Computed values

Calculations on HfTa2Co9 (R-3m) with r2SCAN+SOC yield a magnetocrystalline anisotropy coefficient of 1.19 MJ/m³, an E_MCA of 0.13 meV per magnetic atom, an anisotropy field Ba of 3.0 T, a hardness parameter κ of 1.21 and an upper bound on (BH)_max of 203 kJ/m³.
Calculations on TiCr2Ni9 (P4/mmm) with r2SCAN+SOC yield a magnetocrystalline anisotropy coefficient of -0.16 MJ/m³ and an E_MCA of -0.065 meV per magnetic atom.
With r2SCAN+SOC, we obtain for CuCoMnSe3 (P21/m) a magnetocrystalline anisotropy coefficient of 0.15 MJ/m³ and an E_MCA of 0.057 meV per magnetic atom.
With r2SCAN+SOC, we obtain for TiV2Se4 (C2/m) a magnetocrystalline anisotropy coefficient of 0.058 MJ/m³ and an E_MCA of 0.025 meV per magnetic atom.
Calculations on CrMn3Ga2C2 (P3m1) with r2SCAN+SOC yield a magnetocrystalline anisotropy coefficient of -0.080 MJ/m³ and an E_MCA of -0.011 meV per magnetic atom.
With r2SCAN+SOC, we obtain for Co12Ge4C (P4/mmm) a magnetocrystalline anisotropy coefficient of -0.53 MJ/m³ and an E_MCA of -0.053 meV per magnetic atom.
With r2SCAN+SOC, we obtain for CrCoGe (P6_3/mmc) a magnetocrystalline anisotropy coefficient of -0.72 MJ/m³ and an E_MCA of -0.17 meV per magnetic atom.
Calculations on Ag2TiV2S6 (C2/m) with r2SCAN+SOC yield a magnetocrystalline anisotropy coefficient of 0.024 MJ/m³ and an E_MCA of 0.017 meV per magnetic atom.
Calculations on VMnRu2 (P4/mmm) with r2SCAN+SOC yield a magnetocrystalline anisotropy coefficient of -1.45 MJ/m³ and an E_MCA of -0.49 meV per magnetic atom.
With r2SCAN+SOC, we obtain for V6Cr5Ga (Immm) a magnetocrystalline anisotropy coefficient of 0.024 MJ/m³ and an E_MCA of 0.0021 meV per magnetic atom.
Calculations on Ta4FeAl (P4/mcc) with r2SCAN+SOC yield a magnetocrystalline anisotropy coefficient of -3.29 MJ/m³ and an E_MCA of -2.0 meV per magnetic atom.
Calculations on GdYO2Br2 (P4mm) with r2SCAN+SOC yield a magnetocrystalline anisotropy coefficient of 0.27 MJ/m³ and an E_MCA of 0.21 meV per magnetic atom.
With r2SCAN+SOC, we obtain for CrMnP (P-62m) a magnetocrystalline anisotropy coefficient of 0.28 MJ/m³ and an E_MCA of 0.036 meV per magnetic atom.
With r2SCAN+SOC, we obtain for Hf5MnCo6 (Immm) a magnetocrystalline anisotropy coefficient of 0.057 MJ/m³ and an E_MCA of 0.0093 meV per magnetic atom.
With r2SCAN+SOC, we obtain for V2Co3Ni3 (Pmmm) a magnetocrystalline anisotropy coefficient of 0.098 MJ/m³ and an E_MCA of 0.011 meV per magnetic atom.
With r2SCAN+SOC, we obtain for Co2Si3 (P-4c2) a magnetocrystalline anisotropy coefficient of 0.0060 MJ/m³ and an E_MCA of 0.0011 meV per magnetic atom.